Calculated properties

An interstitial silver atom (Ag_i) in ordered ZnSe0.25S0.75 (P-43m) (an ordered alloy) was studied in DD-RSH-CAM, where its distance from the Ag atom to its nearest neighbour, Zn (charge +1) equals 2.61 Å and its distance from the Ag atom to its nearest neighbour, Se (charge -1) equals 2.51 Å.